First-principles data

SOGGA run on Zr4AuSnC2 (P-6m2), neutral C interstitial, 32-atom cell finished: electronic DOS in a window of about ±0.4 eV centered on the Fermi energy = 0.454 states/eV per atom
DFT (PBEsol) run on Cd2SeTe(1 0 0) slab (#129), 4.2 Å film finished: VBM depth below vacuum = 4.7 eV
DFT (PBEsol) run on BaPdGa (#194) finished: electronic DOS in a window of about ±0.4 eV centered on the Fermi energy = 0.764 states/eV per atom
BEEF-vdW run on WMo3S4Te4 (#187), neutral S vacancy defect (next to 3 W), 48-atom cell, from the pure elements (remark: doubtful: it includes the strain energy of another functional's geometry) finished: formation enthalpy = 3.6 eV
r2SCAN meta-GGA run on GaAlSe3, Ge-for-Ga substitution in a sheet, 1 in 6 finished: total spin magnetic moment of the cell = 1 μ_B, maximum atom-resolved spin moment = 0.210 μ_B
HSE06 hybrid DFT run on RaAg2SnS4(0 1 0) slab (#23), 10.8 Å film finished: CBM depth below vacuum = 3.8 eV
DFT (PBEsol) run on Nb2Ni7(0 0 1) slab (#12), 11.7 Å film finished: specific surface energy = 2.7 J/m²
DFT-LDA run on CsZnInP2 (#12) finished: electron band mass = 0.32 m0